Within vdW-DF-C09, monoclinic SiSeS (No. 10) is found to have a maximum zone-centre phonon frequency ω_max of the modelled cell of 519.7 cm⁻¹ and a mixing enthalpy with respect to P-3m1 SiS2 and P-3m1 SiSe2 of 17.79 meV atom⁻¹.
Within PET-OMat-S (machine-learned potential), hexagonal Y-Pd-Al compound YPd2Al3 (No. 191) (+3% (10-10) biaxial strain) is found to have a volume of 18.4 A^3/atom.
Within GGA-PBEsol, YGa3N4 (Pmm2) is found to have a volume of 12.8 A^3/atom.
Within SevenNet-0 (machine-learned potential), cubic Ba4O3F (No. 221) is found to have a formation energy per atom of -2.59 eV atom⁻¹.
Within r²SCAN, orthorhombic NbVO5 (niobium vanadium oxide) (No. 31) (+1.6% (001) biaxial strain) is found to have a lattice constant a of 3.758 angstrom, a b of 4.093 angstrom, a lattice constant c of 12.16 angstrom, a crystal density of 3.974 g cm⁻³, an average nearest-neighbor distance of 1.762 angstrom and a shortest bond length from V to its first coordination sphere of 1.580 angstrom.
cubic CaSn3Te4 (calcium tin telluride) (No. 221) was studied in PET-OMAD-S (machine-learned potential), where its volume equals 31.2 A^3/atom.
Within optB88-vdW, 9R-BaRuO3 (No. 166) (ε_[11-20] = -3.6%, uniaxial) is found to have a strain-induced change in total energy of 8.927 meV atom⁻¹ and a stress along the uniaxial loading direction (positive for tension) of -5.578 GPa.
Within sX-LDA, bunsenite (NiO) (remark: not the ground state) is found to have a net magnetic moment μ of 1.00 Bohr magnetons per atom.
Within r²SCAN, baddeleyite-type NbNO (P21/c) (+1% biaxial strain in the (010) plane) is found to have a lowest ω_opt(Γ) (< 0 if imaginary) of 153.8 cm⁻¹, an orientationally averaged electronic relative permittivity εr,∞ of 9.341 and a directionally averaged long-wavelength refractive index of 3.056.
tetragonal SrGa2S4 (strontium gallium sulfide) (No. 97) was studied in r2SCAN+D3(BJ)-ATM, where its lowest ω_opt(Γ) (< 0 if imaginary) equals 62.01 cm⁻¹, its orientationally averaged electronic relative permittivity εr,∞ equals 4.869, its directionally averaged long-wavelength refractive index equals 2.207 and its birefringence Δn (ne − no) equals 0.241.
Within vdW-DF3-opt2, rhombohedral HfSnPtSe6 (hafnium tin platinum selenide) (No. 146) is found to have a volume of 24.5 A^3/atom.
orthorhombic TiMoSi (titanium molybdenum silicide) (No. 46) was studied in HSE, where its bulk elastic modulus equals 209 GPa.
Within GGA-PBEsol, tetragonal BeS (beryllium sulfide) (No. 136) is found to have a volume of 14.8 A^3/atom.
Within DFT-LDA, monoclinic PbSi3 (lead silicide) (No. 12) is found to have a density of electronic states g(E) within roughly 0.2 eV on either side of the Fermi level of 0.065 states/eV per atom.
NiSe6IBr (P1) was studied in DFT-LDA, where its volume equals 24.1 A^3/atom.
Within HSE, Zn5S2SeTe2 (Cm) (-1% biaxial strain in the (001) plane) (remark: without LO-TO splitting) is found to have an ω_max(Γ) of 307 cm⁻¹.
cubic Nb-In compound Nb3In (No. 223) (pressure: 6 GPa) was studied in optB88-vdW, where its density of electronic states g(E) within roughly 0.2 eV on either side of the Fermi level equals 1.520 states/eV per atom.
Within TPSS, tetragonal Cs2PdH4 (cesium palladium hydride) (No. 136) is found to have a calculated band gap of 3.20 eV.
MoRh (R-3m) was studied in r²SCAN, where its density of electronic states g(E) within roughly 0.2 eV on either side of the Fermi level equals 0.879 states/eV per atom, its mean Fermi speed equals 6.187 10⁵ m/s and its energy relative to the Pmma phase equals 178.5 meV atom⁻¹.
Within r²SCAN, SrLaCu (Cmcm) (remark: without LO-TO splitting) is found to have an ω_max(Γ) of 131 cm⁻¹.
tetragonal Ca-Hg-Ga compound Ca3Hg2Ga (No. 123) was studied in GGA-PBEsol, where its crystal density equals 6.543 g cm⁻³, its average nearest-neighbor distance equals 3.180 angstrom, its lattice constant a equals 3.698 angstrom, its lattice constant c equals 10.97 angstrom and its mean Hg-site bond distance (CN = 8) equals 3.207 angstrom.
Within r²SCAN, rhombohedral InB4NAs4 (No. 160) (+1.2% (10-10) biaxial strain) is found to have a lattice constant c of 42.67 angstrom, a crystal density of 5.414 g cm⁻³, an average nearest-neighbor distance of 1.985 angstrom, a shortest bond length from B to its first coordination sphere of 1.548 angstrom, a d_max from B to its first coordination shell of 2.103 angstrom and a lattice strain Δd/d0 of the (10-10) planes of -0.417 %.
OsRuSb4 (P2/m) was studied in GGA-PBEsol (remark: doubtful: the gap is so narrow that the bands may be crossed or inverted), where its calculated smallest direct gap equals 0.532 eV.
Within r²SCAN, Hg4SeS3 (P-43m) is found to have a volume of 27.0 A^3/atom.
Y2C3N6 (C2/m) was studied in SevenNet-0 (machine-learned potential) (remark: without LO-TO splitting), where its ω_max(Γ) equals 2135 cm⁻¹.
Within r2SCAN+D3(BJ), orthorhombic Li3ClI2 (No. 44) (-0.75% (001) biaxial strain) is found to have a calculated smallest direct gap of 4.838 eV.
Within PBEsol+D3(BJ)+U, rhombohedral SrZnO2 (strontium zinc oxide) (No. 166) (remark: without LO-TO splitting) is found to have an ω_max(Γ) of 767 cm⁻¹.
Within r2SCAN+SOC, VAl (Cmmm) is found to have a volume of 14.0 A^3/atom.
cubic Sr-Mg-Y compound SrMg2Y (No. 225) was studied in HSE, where its C44 equals 30.41 GPa, its Poisson's ratio from the Hill-averaged bulk and shear moduli equals 0.244, its longitudinal wave velocity of the polycrystalline aggregate equals 4.374 km/s, its polycrystalline transverse sound velocity equals 2.545 km/s and its θD from elastic constants equals 265.0 K.
rhombohedral Ce2PdZnO6 (cerium palladium zinc oxide) (No. 148) was studied in GGA-PBEsol (remark: without LO-TO splitting), where its ω_max(Γ) equals 531 cm⁻¹.
Within GGA-PBEsol, HfIrPtNi (Pmmm) (on the lattice of TiIrPtNi) is found to have a density of electronic states g(E) within roughly 0.2 eV on either side of the Fermi level of 0.731 states/eV per atom, a mean Fermi speed of 3.131 10⁵ m/s and a largest local magnetic moment (spin contribution) of 0.000 μB.
Within GGA-PBEsol, orthorhombic NbWSi (niobium tungsten silicide) (No. 62) is found to have a bulk elastic modulus of 240 GPa.